Computed values

[HSE06 ΔSCF on r²SCAN+rVV10 geometries] pristine (010) facet of β-phase Ga2O3, surface Ga atom (bonded to 3 O, and to F of the adsorbate; 0.1 Å below the adsorbate-free surface's top heavy atom; one of 3 alike) beside intact adsorbed MoF6, coverage 0.73 per nm² (remark: its lab check passed, but had no case like this; the surface is metastable, as it has a lower form; partly dissociated, with a bond stretched by over 18%; at best metastable, as a reacted form is lower; a bond of the surface opens): core-level Ga 2p3/2 binding-energy shift (relative to the substrate's own line) = -0.11 eV